We ran hybrid DFT (HSE06) on an aluminum interstitial defect (Al(i)) in diamond-cubic Ge (Fd-3m) (charge state +1) (remark: from a small supercell, whose images affect the defect strongly) and found that its on-site force constant of Al (in any direction) is 6.1 eV/Å².
We ran DFT (r2SCAN) on B3 AlSb and found that its on-site force constant of Al (in any direction) is 8.2 eV/Å².
When Al on In's site in bixbyite In2O3 (Ia-3) (S6-symmetric In site, charge +2) is calculated with DFT (PBEsol) (remark: rough, as an atom is too loosely held to be harmonic), the on-site force constant of Al (softest direction) is 8.2 eV/Å², the on-site force constant of Al (intermediate direction) is 17.8 eV/Å² and the on-site force constant of Al (stiffest direction) is 23.0 eV/Å².